Computed values

Compound; Symmetry; Case; Method; Remark; Result
NbIr3; Pm-3m; Pd substituting for Ir, 1 in 24; DFT-r2SCAN; -; "a-axis length 3.905 Å; mean distance between the dopant and its 12 nearest neighbours 2.774 Å; volumetric strain based on volume per atom 0.095 %"
La-Cu-Zn compound La₃Cu₂Zn₇; C2/m; -; DFT-PBEsol; -; "a-axis length 9.351 Å; unit-cell edge length b 5.398 Å; c 9.212 Å"
YGaAl6N8; P-42m; Ca substituting for Y, 1 in 4; DFT-r2SCAN; -; "a-axis length 4.496 Å; c 9.002 Å; mean distance between the dopant and its 4 nearest neighbours 2.217 Å; volumetric strain based on volume per atom -0.095 %"
magnesium copper oxide (MgCu₂O₄); Imma; -; DFT-r2SCAN; doubtful; "a-axis length 5.773 Å; unit-cell edge length b 5.823 Å; c 8.334 Å"
cesium technetium bromide (Cs₂TcBr₆); -; slab cut parallel to the (110) plane, about 11 Å thick (on the ordered crystal's own axes); DFT-PBEsol; -; "a-axis length 7.415 Å; unit-cell edge length b 10.49 Å; average distance from each atom to its closest neighbor 2.747 Å; geometric thickness (center to center of the outermost atoms) 10.81 Å"
Ti4CoPd; P4/mmm; -; DFT-r2SCAN; -; "a-axis length 3.036 Å; c 9.876 Å"
tantalum niobium germanide (TaNb₂Ge₂); P4/mbm; In substituting for Ge, 1 in 12; DFT-r2SCAN; -; "a-axis length 6.883 Å; c 3.558 Å; mean distance between the dopant and its 9 nearest neighbours 2.772 Å; volumetric strain based on volume per atom 1.439 %"
silver mercury indium telluride (AgHg₂InTe₄); I4̄2m; Cd substituting for Hg, 1 in 8; DFT-r2SCAN; -; "a-axis length 6.581 Å; c 12.87 Å; mean distance between the dopant and its 4 nearest neighbours 2.842 Å; volumetric strain based on volume per atom -0.081 %"
WSn₃S₅Se₃; Cm; -; DFT-r2SCAN; -; "a-axis length 12.84 Å; unit-cell edge length b 7.618 Å; c 7.386 Å"
francium telluride (FrTe); Pbam; -; DFT-HSE06; -; "a-axis length 6.369 Å; unit-cell edge length b 12.05 Å; c 5.094 Å"
SrMnNiAs2; I-4m2; -; DFT-PBEsol; -; "a-axis length 3.979 Å; c 11.65 Å; ρ 6.320 g/cm³; average distance from each atom to its closest neighbor 2.547 Å; shortest interatomic distance d_min 2.372 Å"
Ti-Ru-Zn compound Ti₅Ru₄Zn; P4/mmm; -; DFT-r2SCAN; -; "a-axis length 3.076 Å; c 15.39 Å; ρ 8.084 g/cm³; average distance from each atom to its closest neighbor 2.654 Å; shortest interatomic distance d_min 2.639 Å"